DFT results

Formula & Space group & System & Theory & Result \\
\hline
monoclinic francium uranium fluoride (Fr2UF7) & C2/c, monoclinic & - & r²SCAN+U shifted to the HSE06 gap & long-wavelength limit of the optical refractive index n∞ 1.63; optical permittivity ε_opt 2.65; refractive index at a wavelength of 589 nm 1.65; long-wavelength Δn 0.034; optical birefringence at 589 nm 0.037; Abbe no. 49 \\
tetragonal scandium titanium indium nitride (ScTi2InN) & P4/mmm, tetragonal & - & r2SCAN & bulk modulus B 136 GPa \\
tetragonal AuCu2SiSe4 & I-42m, tetragonal & - & r2SCAN & ρλ product along the least favorable axis 32.1 ×10⁻¹⁶ Ω m² \\
tetragonal Sr-Y-Ag compound SrY4Ag5 & P4/mmm, tetragonal & - & r2SCAN & hyperbolic spectral bandwidth Δ(ħω) 0.00 eV; average interband dielectric loss factor ε″ over the 800–2500 nm band 28 \\
iron triantimonide skutterudite & - & 121Sb Mössbauer spectroscopy & r2SCAN & δ(Sb) relative to InSb -0.73 mm/s; quadrupolar coupling constant at the Sb nucleus 8.15 mm/s; Vzz at the Sb nucleus -18.6 ×10²¹ V/m²; EFG asymmetry parameter η at the Sb site 0.66 \\
monoclinic cesium molybdenum fluoride (CsMoF4) & P2_1/c, monoclinic & - & HSE06 & calculated bandgap 3.65 eV \\
PrV2Al20 & Fd-3m & - & r2SCAN & formation energy from the elements -0.21 eV/atom \\
hexagonal lanthanum copper oxide (LaCuO2) & P6_3/mmc, hexagonal & - & r2SCAN & mean Bader atomic volume of lanthanum 19.6 Å³; mean Bader atomic volume of copper 22.4 Å³; mean Bader atomic volume of oxygen 15.2 Å³ \\
CaLaAuIn & F-43m & - & r2SCAN & interband ε2 at 0.5 eV 43; interband ε2 at 0.75 eV 26; interband ε2 at 1 eV 22; interband ε2 at 1.25 eV 17; interband ε2 at 1.5 eV 17; interband ε2 at 2 eV 19 \\
triclinic C10H18N8O14U & P-1, triclinic & - & r²SCAN+rVV10 & calculated smallest same-k valence-to-conduction gap with SOC 2.03 eV \\
triclinic C24H22Cl2CoN6O2 & P-1, triclinic & - & r²SCAN+rVV10 & energy offset ΔE to the next same-spin valence band 0.03 eV; separation of the valence-band edges of the two spin channels 0.32 eV \\
CuAu14Ga & Amm2 & - & r2SCAN & electron occupation of the 3d subshell per copper atom 9.8; barycentre of the filled part of the Cu 3d band referenced to the Fermi energy -2.50 eV; electron occupation of the 5d subshell per gold atom 9.7; barycentre of the filled part of the Au 5d band referenced to the Fermi energy -4.43 eV; electron occupation of the 4s subshell per gallium atom 1.5; barycentre of the filled part of the Ga 4s band referenced to the Fermi energy -6.65 eV \\
monoclinic Mn-Al compound Mn2Al5 & C2/m, monoclinic & - & r2SCAN & single-crystal elastic constant C46 5.3 GPa \\
tetragonal Ba5Sb2OS & P4/mmm, tetragonal & - & r²SCAN+SOC & spin splitting ΔEVB 0.00 meV; k-linear spin-splitting coefficient of the valence band 0.00 eV Å; spin-splitting energy ΔE (CB) 0.00 meV; conduction-band spin-splitting constant α 0.00 eV Å \\
orthorhombic La-Pd-Ga compound LaPdGa3 & Cmcm, orthorhombic & - & r2SCAN & bulk modulus B 94 GPa \\
tetragonal lanthanum bismuth antimonide (LaBi2Sb) & P4/mmm, tetragonal & - & r²SCAN+rVV10 & formation energy from the elements -0.66 eV/atom \\